DFT results

Q: What does r2SCAN give for the MgNi3S4 (10-17) surface in R-3m, no. 166?
A: The surface energy is 0.74 J/m2.

Q: What does r2SCAN give for ZnGa2O2 in P2_1/c, no. 14?
A: The energy of formation is -1.30 eV/atom.

Q: What does HSE06 give for Pd3TiO5 in P2/m, no. 10?
A: The net moment is 0.00 μB/atom.

Task: estimate the r2SCAN result for CaZr5C3 in P1.
Answer: density 5.37 g/cm³, energy above competing phases 64 meV/atom, cohesive energy 6.61 eV/atom and states at Fermi level 0.36 per eV per atom

Task: estimate the r2SCAN result for V6RuTl in Pm-3.
Answer: net moment 0.00 μB/atom

Q: What does r2SCAN give for the FePd6Au (100) surface in C2/m, no. 12?
A: The surface energy is 1.66 J/m2.

Task: estimate the r²SCANh result for SrGa2O3S in R-3, no. 148.
Answer: theoretical least direct gap 4.56 eV, theoretical band gap with spin-orbit coupling 4.26 eV, density 4.50 g/cm³ and energy above competing phases 3 meV/atom

Q: What does r²SCAN+U give for CuVF3 in P4mm, no. 99?
A: The density is 4.06 g/cm³, the energy above competing phases is 78 meV/atom and the states at Fermi level is 0.11 per eV per atom.